Within r²SCAN+D4, Ti2Se [R3m, #160] is found to have a ρ_calc of 5.56 g/cc, an energy relative to competing phases of 187 meV/atom and an electronic DOS g(EF) of 0.64 per eV per atom. SnTiMg [P4/nmm, #129] (no spin) was studied in r2SCAN, where its enthalpy of formation equals -0.25 eV per atom. Ta2HgBa3O9 [P-3m1, #164] was studied in r²SCANh, where its calculated direct band gap equals 4.74 eV, its calculated electronic band gap Eg with SOC included equals 4.38 eV, its ρ_calc equals 8.39 g/cc and its energy relative to competing phases equals 19 meV/atom. Within r²SCAN+U, BeMnAlO4 [P21/c] is found to have a volume per atom of 8.8 A^3/atom. Within r²SCAN+rVV10, MoRb2O2S2 [C2/c, #15] is found to have an O-p weight at the VB edge of 2 %. AlCaSi [I41md, #109] was studied in r2SCAN, where its ρ_calc equals 2.40 g/cc, its energy relative to competing phases equals 13 meV/atom, its cohesive energy Ec equals 3.88 eV per atom and its electronic DOS g(EF) equals 0.34 per eV per atom. elpasolite InNaK2F6 was studied in r2SCAN, where its ρ_calc equals 3.52 g/cc, its energy relative to competing phases equals 10 meV/atom and its cohesive energy Ec equals 4.04 eV per atom. Ni4CoO8P [I-4m2, #119] was studied in r2SCAN, where its magnetization M equals 0.29 Bohr magnetons per atom. ScCo2KS4 [P-3m1, #164] was studied in r²SCAN, by a search for non-collinear orders, where its total magnetization from a noncollinear calculation equals 0.00 μB per formula unit. Within r²SCAN+U+rVV10, VAgOF5 [P4, #75] is found to have an enthalpy of formation of -2.17 eV per atom. Within r2SCAN, Ir2RhCoFe2 [P-3m1, #164] is found to have a volume per atom of 13.4 A^3/atom. Within r²SCAN+rVV10, CsMnBr2Cl3 [Imma] is found to have a ρ_calc of 3.53 g/cc, an energy relative to competing phases of 73 meV/atom and a cohesive energy Ec of 2.98 eV per atom.